Formula & Space group & System & Functional & Result \\
\hline
Ni6Ge2Si(10-10) slab & P-62m, no. 189 & 5.6-Å-thick slab & GGA-PBEsol & mean distance to the nearest neighbour 2.318 Å; distance between the film's outermost nuclei 3.885 Å; shortest distance between two atoms 2.264 Å \\
Zn2SrK2SeS3 & Cm, no. 8 & - & GGA-PBEsol & energy of formation -1.24 eV/atom \\
NiZr5Sb3 & P63/mcm, no. 193 & Au incorporated on the Ni sublattice, on 1 of 4 sublattice sites & GGA-PBEsol & substitution energy -0.18 eV \\
Nb3Ca2O8 & C2/m, no. 12 & neutral Ca-site vacancy, 26-atom supercell & AM05 & density of states within about 0.4 eV of the Fermi level 0.146 states/eV per atom \\